Calculated properties

When a surface Ir atom (bonded to 9 Ir, and to Cl of the adsorbate; 1.2 Å below the adsorbate-free surface's top heavy atom) beside reacted HCl (split into Cl (on Ir) and H (on Ir)) on 0.25 ML O(fcc)/Ir(111)-(2×2) (surface coverage 0.98 nm⁻²) is calculated with RPBE ΔSCF on r2SCAN+rVV10 geometries (remark: other products may be lower), the binding energy Eb of the iridium 4f7/2 level with respect to the Fermi energy after calibration to one experimental line is 60.59 eV and the ΔBE(Ir 4f7/2) vs. the substrate peak is -0.22 eV.